DFT results

With r2SCAN, we obtain for the complex formed by strontium replacing hafnium and niobium replacing hafnium in monoclinic HfO₂ (space group #14) (charge -1) (remark: such values missed their lab check, which had only other elements) an initial-state Hf 4f binding-energy shift from the perfect crystal (one atom 3.7 Å from the defect's centre) of -0.44 eV, an initial-state Hf 4f binding-energy shift from the perfect crystal (one atom 4.5 Å from the defect's centre, the lower in value of 2 sorts there) of -0.22 eV and an initial-state Hf 4f binding-energy shift from the perfect crystal (one atom 4.5 Å from the defect's centre, the higher in value of 2 sorts there) of -0.07 eV.